ScPt2Ga (P63/mmc) by PET-MAD-S 1.6 (machine-learned potential) -> mean atomic volume 17 Å^3/atom